Computed values

Task: estimate the vdW-DF-cx result for Ba2ZnBi2 in Cmc21 (remark: doubtful: it includes the strain energy of another functional's geometry).
Answer: E_f -0.8 eV atom⁻¹

Q: What does r2SCAN meta-GGA give for a neutral Y vacancy defect (VY) (next to 6 Sb) in Y4Sb3Bi in No. 221 (32-atom cell) (remark: doubtful)?
A: The total spin magnetic moment of the cell is 0.357 μ_B and the highest spin magnetic moment among all atomic sites is 0.027 μ_B.

Q: What does r2SCAN meta-GGA give for Mn3RhN in P-4m2?
A: The a-axis lattice constant is 3.947 Å and the c-axis length is 3.882 Å.

Task: estimate the PBEsol0 result for Te substituting for Ag (5-fold site) in Ag6GeSO8 in I41/amd (1 in 12).
Answer: theoretical widest DOS gap near the Fermi level EF 1.538 eV, theoretical HOMO-LUMO energy gap ΔEHL 1.538 eV, total spin magnetic moment of the cell 1 μ_B and highest spin magnetic moment among all atomic sites 0.190 μ_B